## α-quartz SiO$_{2}$(10$\bar{1}$0) surface with 7.6 vicinal Si-OH groups per nm², etch step (*O)SiF3 + HF(g) + NH3(g) → *OH + NH3(g) + SiF4(g) (HF breaking the last Si-O back bond, with NH3 as the proton's relay; once the site has reacted with 2 HF), 1.31 nm² supercell
rev-vdW-DF2//r2SCAN+rVV10 results
remark: not checked against measurements; a better way to the gas may need less
E$_{des}$ (both gaseous products together): 1.02 eV